{"compound": "a-N18.18O45.45Si36.36", "system": "interstitial silver atom, site-averaged, E_F at VBM, μ_Ag from fcc Ag", "method": "r2SCAN", "remark": "the same calculation in HSE06 failed its lab check in oxides; a learned potential made the glass", "formation energy E^f[X^q] at q = +2 [eV]": 0.87, "formation energy E^f[X^q] at q = +1 [eV]": -0.06, "formation energy E^f[X^q] at q = 0 [eV]": 2.73, "formation energy E^f[X^q] at q = -1 [eV]": 5.69}
{"compound": "amorphous C55B35Si10 at 2.907 g/cm³", "method": "r2SCAN+rVV10", "remark": "a learned potential made the glass; this method failed its lab check; its conductivities tend to be low", "harmonic (Allen-Feldman) thermal conductivity at 600 K [W m⁻¹ K⁻¹]": 2.31}
{"compound": "a-Te46Se32Ge22", "method": "r2SCAN+rVV10", "remark": "a learned potential made the glass; its conductivities tend to be high", "minimum thermal conductivity at 300 K (Cahill-Pohl model) [W m⁻¹ K⁻¹]": 0.24, "high-temperature limit of the Cahill-Pohl minimum thermal conductivity [W m⁻¹ K⁻¹]": 0.25, "v_L [km/s]": 2.19, "transverse elastic wave velocity [km/s]": 1.20}
{"compound": "Fe69Zr19Sc12 metallic glass", "method": "r2SCAN", "remark": "a learned potential made the glass", "harmonic specific heat at 500 K [J/(g K)]": 0.398, "harmonic specific heat at 600 K [J/(g K)]": 0.401}
{"compound": "a-Si0.4286N0.5714", "system": "electrons trapped by the film itself, average over sites", "method": "r2SCAN", "remark": "the same calculation in HSE06 failed its lab check in oxides; a learned potential made the glass", "charge-state transition level (-1/0) referenced to the VBM [eV]": 2.34, "charge-state transition level (-2/-1) referenced to the VBM [eV]": 2.45, "charge-state transition level (-2/0) referenced to the VBM [eV]": 2.39}
{"compound": "a-La2O3–SrO (47.1 mol% La2O3, 52.9 mol% SrO)", "method": "r2SCAN+rVV10", "remark": "a learned potential made the glass; this method failed its lab check; its conductivities tend to be low", "harmonic (Allen-Feldman) thermal conductivity at 600 K [W m⁻¹ K⁻¹]": 0.734}
{"compound": "a-Se70Te25P5", "method": "r2SCAN+rVV10", "remark": "a learned potential made the glass", "ε_s": 18.3}
{"compound": "a-Si0.67B0.33O1.47N0.24", "method": "r2SCAN", "remark": "a learned potential made the glass", "low-frequency dielectric constant": 4.184}